- ordered YSb0.5P0.5 in R-3m: r²SCAN+rVV10 G-modulus 49.8 GPa, Young modulus 123 GPa, Poisson's ratio σ 0.24, calculated density 5.29 g/cm³, bulk modulus B 77.4 GPa, A^U 0.77